DFT results

Calculations on IrMo2Al (space group P4/mmm) with PBEsol yield a lowest q = 0 optical phonon frequency ν_opt (minus sign if imaginary) of 122.2 cm⁻¹.

Calculations on trigonal gallium aluminum phosphide GaAlP2 (space group P3m1) with LDA yield a lowest q = 0 optical phonon frequency ν_opt (minus sign if imaginary) of 86.71 cm⁻¹.

With PET-MAD-S 1.6 (machine-learned potential), we obtain for hexagonal W6AlSiC4 (space group P-6m2) a lowest q = 0 optical phonon frequency ν_opt (minus sign if imaginary) of 43.07 cm⁻¹.

Calculations on MgCd4O5 (space group I-4m2) with PET-OMat-S (machine-learned potential) yield a lowest q = 0 optical phonon frequency ν_opt (minus sign if imaginary) of 51.35 cm⁻¹.

With PBEsol, we obtain for wurtzite MgTe (space group P63mc) (+3% biaxial strain in the (10-10) plane) a lowest q = 0 optical phonon frequency ν_opt (minus sign if imaginary) of 37.81 cm⁻¹ and a ⟨ε∞⟩ of 5.604.

Calculations on trigonal cadmium zinc sulfide CdZnS2 (space group P3m1) (+2% biaxial strain in the (0001) plane, other dimensions held) with PBEsol yield a lowest q = 0 optical phonon frequency ν_opt (minus sign if imaginary) of 54.99 cm⁻¹.

With SevenNet-0 (machine-learned potential), we obtain for cubic NaLaTiNbO6 (space group F-43m) a lowest q = 0 optical phonon frequency ν_opt (minus sign if imaginary) of -180.0 cm⁻¹.

Calculations on tetragonal MnRuGa2 intermetallic (space group P4/mmm) with PET-OMat-S (machine-learned potential) yield a lowest q = 0 optical phonon frequency ν_opt (minus sign if imaginary) of 131.7 cm⁻¹.

Calculations on tetragonal silver palladium bromide Ag2PdBr4 (space group P4/mmm) with PET-OMAD-S (machine-learned potential) yield a lowest q = 0 optical phonon frequency ν_opt (minus sign if imaginary) of -76.18 cm⁻¹.

Calculations on tetragonal Mn3Ru3Sn2 intermetallic (space group P4mm) with PET-OMat-S (machine-learned potential) yield a lowest q = 0 optical phonon frequency ν_opt (minus sign if imaginary) of 85.42 cm⁻¹.

Calculations on trigonal Bi5SbTe6 (space group P3m1) with PET-MAD-S 1.6+D3(BJ) (machine-learned potential) yield a lowest q = 0 optical phonon frequency ν_opt (minus sign if imaginary) of 16.07 cm⁻¹.

Calculations on hexagonal potassium mercury antimonide KHgSb (space group P63/mmc) with r2SCAN yield a lowest q = 0 optical phonon frequency ν_opt (minus sign if imaginary) of 17.65 cm⁻¹.

With PBEsol, we obtain for trigonal GeTi3O8 (space group P312) (-3% uniaxial strain along [0001]) a lowest q = 0 optical phonon frequency ν_opt (minus sign if imaginary) of -57.75 cm⁻¹.

Calculations on tetragonal strontium ruthenium niobium oxide Sr2RuNbO6 (space group P4/mmm) with SevenNet-l3i5 (machine-learned potential) yield a lowest q = 0 optical phonon frequency ν_opt (minus sign if imaginary) of 73.12 cm⁻¹.

Calculations on tetragonal hafnium tantalum oxide HfTa2O6 (space group I4/mmm) with MACE-MPA-0 (machine-learned potential) yield a lowest q = 0 optical phonon frequency ν_opt (minus sign if imaginary) of 40.65 cm⁻¹.

Calculations on Ag2Co7Sn2Bi (space group P3m1) with SevenNet-0 (machine-learned potential) yield a lowest q = 0 optical phonon frequency ν_opt (minus sign if imaginary) of 30.43 cm⁻¹.

With MACE-MPA-0 (machine-learned potential), we obtain for orthorhombic Al3As2Sb (space group Imm2) a lowest q = 0 optical phonon frequency ν_opt (minus sign if imaginary) of 79.00 cm⁻¹.

With PBEsol, we obtain for tetragonal Al2PAs (space group P-4m2) (+1.8% shear strain between [100] and [001]) a lowest q = 0 optical phonon frequency ν_opt (minus sign if imaginary) of 113.5 cm⁻¹.

Calculations on tetragonal ZrSiS (space group P4/nmm) (+1.6% uniaxial strain along [100]) with r2SCAN (remark: doubtful: differences from other cells or methods may come from unequal k-meshes, smearings or other settings) yield a lowest q = 0 optical phonon frequency ν_opt (minus sign if imaginary) of 128.1 cm⁻¹.

Calculations on rhombohedral In2SeS (space group R3m) with PBE+D3(BJ) yield a lowest q = 0 optical phonon frequency ν_opt (minus sign if imaginary) of 42.28 cm⁻¹.

With PBE, we obtain for rhombohedral lithium molybdenum oxide Li6MoO6 (space group R-3) a lowest q = 0 optical phonon frequency ν_opt (minus sign if imaginary) of 161.6 cm⁻¹, a ⟨ε∞⟩ of 4.062, a mean long-wavelength refractive index of 2.015 and an extraordinary minus ordinary refractive index of 0.096.

Calculations on hcp Ni (space group P63/mmc) (-1.6% biaxial strain in the (11-20) plane) with CHGNet 0.3.0 (machine-learned potential) yield a lowest q = 0 optical phonon frequency ν_opt (minus sign if imaginary) of 150.9 cm⁻¹.

With GFN1-xTB (tight binding), we obtain for orthorhombic cobalt platinum silicide Co3PtSi8 (space group Cmmm) a lowest q = 0 optical phonon frequency ν_opt (minus sign if imaginary) of -35.55 cm⁻¹.

Calculations on hexagonal Ni6BSn2 (space group P-62m) with MACE-MPA-0 (machine-learned potential) yield a lowest q = 0 optical phonon frequency ν_opt (minus sign if imaginary) of 86.09 cm⁻¹.